Simulation summary

We ran r2SCAN on Bi substituting for Se in Ag3TeSe3Br in R3m (1 in 12) and found that its total spin magnetic moment of the cell is 1 μB and its largest local magnetic moment (spin contribution) is 0.343 μB.
We ran r2SCAN on Sn substituting for P (next to 4 In) in In2Al3P5 in I-4m2 (1 in 25) and found that its total spin magnetic moment of the cell is 1 μB and its largest local magnetic moment (spin contribution) is 0.164 μB.
We ran PBEsol on a Ga atom occupying a Pb lattice site in orthorhombic PbB4O7 in Pmn21 (1 in 4) and found that its total spin magnetic moment of the cell is 1 μB and its largest local magnetic moment (spin contribution) is 0.259 μB.
When a Hg atom occupying a Na lattice site (7-fold site) in monoclinic Na3VF6 (16.7% Hg) is calculated with r2SCAN, the total spin magnetic moment of the cell is 3 μB and the largest local magnetic moment (spin contribution) is 1.307 μB.
When Cl substituting for F (next to 1 V) in Cs2VF4 in I4/mmm (1 in 20) is calculated with PBEsol (remark: not the ground state), the total spin magnetic moment of the cell is 15 μB and the largest local magnetic moment (spin contribution) is 2.334 μB.
We ran r2SCAN on a neutral Sc vacancy (site 1 of 4) in Sc5Al3N8 in P4mm (32-atom cell) (remark: doubtful: the moment doesn't fit the electron count, so bands are partly filled on this k-mesh) and found that its total spin magnetic moment of the cell is 1.276 μB and its largest local magnetic moment (spin contribution) is 0.167 μB.
We ran r2SCAN on Cu substituting for Li (site 2 of 2) in hexagonal LiO in P63/mmc (25% Cu) and found that its total spin magnetic moment of the cell is 2 μB and its largest local magnetic moment (spin contribution) is 0.790 μB.
We ran HSE06 on a Si atom occupying a P lattice site (site 2 of 2) in monoclinic Al3P2As in P21 (1 in 16) (remark: doubtful) and found that its total spin magnetic moment of the cell is 0.000 μB and its largest local magnetic moment (spin contribution) is 0.000 μB.
We ran MS-PBEl on a Sb atom occupying a Hf lattice site in rhombohedral SrHfO3 in R-3c (1 in 6) and found that its total spin magnetic moment of the cell is 1 μB and its largest local magnetic moment (spin contribution) is 0.287 μB.
We ran MVS on a Bi atom occupying a S lattice site (next to 5 Gd) in monoclinic GdS2 in P21/c (1 in 16) and found that its total spin magnetic moment of the cell is 55 μB and its largest local magnetic moment (spin contribution) is 6.761 μB.
When an Ir atom occupying a W lattice site in wolframite-type MgWO4 (1 in 8) is calculated with BLYP, the total spin magnetic moment of the cell is 3 μB.
We ran TASK on a Se atom occupying an I lattice site (site 1 of 4) in monoclinic TlAlI4 in P21/c (1 in 16) and found that its total spin magnetic moment of the cell is 1.013 μB and its largest local magnetic moment (spin contribution) is 0.435 μB.
We ran mBEEF on a neutral H monovacancy in rhombohedral LiF2H in R-3m (32-atom cell) and found that its total spin magnetic moment of the cell is 1 μB and its largest local magnetic moment (spin contribution) is 0.465 μB.
When a neutral F monovacancy in trigonal PbB2O3F2 in P31m (24-atom cell) is calculated with r²SCAN+rVV10, the total spin magnetic moment of the cell is 0.999 μB and the largest local magnetic moment (spin contribution) is 0.085 μB.
When a Lu atom occupying a vanadium lattice site (site 3 of 3) in monoclinic V5S8 in C2/m (1 in 10) is calculated with HISS, the total spin magnetic moment of the cell is 16 μB and the largest local magnetic moment (spin contribution) is 1.935 μB.
When a S atom occupying a Cl lattice site (3-fold site) in alpha-Y2NCl3 (1 in 12) is calculated with vdW-DF-cx, the total spin magnetic moment of the cell is 1 μB and the largest local magnetic moment (spin contribution) is 0.457 μB.
When Cd substituting for In (site 1 of 2) in In2GaAlN4 in I-4 (25% Cd) is calculated with r2SCAN, the total spin magnetic moment of the cell is 1 μB and the largest local magnetic moment (spin contribution) is 0.231 μB.
We ran r2SCAN on a Re atom occupying a Zr lattice site in t-ZrO2 (1 in 16) and found that its total spin magnetic moment of the cell is 1 μB.
We ran r²SCAN+rVV10 on a neutral C monovacancy (3-fold site) in tetragonal PbC4O4 in I41/amd (36-atom cell) and found that its total spin magnetic moment of the cell is 2 μB and its largest local magnetic moment (spin contribution) is 0.685 μB.
We ran r2SCAN on a Br atom occupying a S lattice site (5-fold site) in orthorhombic Mn2SnS4 in Cmmm (1 in 16) (remark: doubtful) and found that its total spin magnetic moment of the cell is 0.000 μB and its largest local magnetic moment (spin contribution) is 4.436 μB.
We ran r²SCAN+rVV10 on a neutral Nb antisite on the Hf site in tetragonal AlHfNbO6 in P42nm (36-atom cell) and found that its total spin magnetic moment of the cell is 1 μB and its largest local magnetic moment (spin contribution) is 0.301 μB.
We ran r²SCAN+D3(BJ)-ATM on Si substituting for Mg in wolframite-type MgMoO4 in P2/c (12.5% Si) and found that its total spin magnetic moment of the cell is 2 μB and its largest local magnetic moment (spin contribution) is 0.424 μB.
When a Fe atom occupying a Te lattice site (6-fold site) in rhombohedral Te4O9 in R-3 (1 in 8) is calculated with PBEsol+U+SOC (remark: doubtful: the moment doesn't fit the electron count, so bands are partly filled on this k-mesh), the total spin magnetic moment of the cell is 3.225 μB, the largest local magnetic moment (spin contribution) is 3.052 μB and the max. abs. orbital moment on a single atom is 0.010 μB.
When a Be atom occupying a C lattice site in cubic SiC2N4 in Pn-3m (1 in 16) is calculated with LDA, the total spin magnetic moment of the cell is 1.999 μB and the largest local magnetic moment (spin contribution) is 0.531 μB.
We ran SCAN+rVV10 on an Au atom occupying a Pb lattice site in hexagonal RbPbAs in P63mc (1 in 8) (remark: doubtful: the moment doesn't fit the electron count, so bands are partly filled on this k-mesh) and found that its total spin magnetic moment of the cell is 0.556 μB and its largest local magnetic moment (spin contribution) is 0.086 μB.
We ran r²SCAN+rVV10 on a Ga atom occupying a Ge lattice site in cubic In2Ge2O7 (1 in 8) and found that its total spin magnetic moment of the cell is 1 μB and its largest local magnetic moment (spin contribution) is 0.074 μB.
When a Cr atom occupying a Ga lattice site in beta-GaSe in P63/mmc (1 in 16) is calculated with r²SCAN+D3(BJ) (remark: doubtful: the moment doesn't fit the electron count, so bands are partly filled on this k-mesh), the total spin magnetic moment of the cell is 3.204 μB and the largest local magnetic moment (spin contribution) is 3.400 μB.
When a neutral H monovacancy (site 2 of 4) in orthorhombic AlH3 in Cmcm (72-atom cell) is calculated with PBEsol+D3(BJ), the total spin magnetic moment of the cell is 1 μB and the largest local magnetic moment (spin contribution) is 0.079 μB.
When S substituting for Cl in Rb2AgCuBr4Cl2 in I4/mmm (1 in 8) is calculated with PBEsol (remark: doubtful: the moment doesn't fit the electron count, so bands are partly filled on this k-mesh), the total spin magnetic moment of the cell is 1.252 μB and the largest local magnetic moment (spin contribution) is 0.588 μB.
We ran PBEsol on a Bi atom occupying a Te lattice site in orthorhombic Sc2Se2Te in Immm (1 in 9) (remark: doubtful: the moment doesn't fit the electron count, so bands are partly filled on this k-mesh) and found that its total spin magnetic moment of the cell is 0.750 μB and its largest local magnetic moment (spin contribution) is 0.239 μB.
We ran PBEsol+U on Ti substituting for Nb in LiSc2NbO6 in R3 (1 in 4) and found that its total spin magnetic moment of the cell is 1 μB.
When a Cl atom occupying an O lattice site (next to 1 Ta) in monoclinic Ta2VO6 in C2/m (1 in 24) is calculated with PBEsol (remark: doubtful), the total spin magnetic moment of the cell is 11 μB.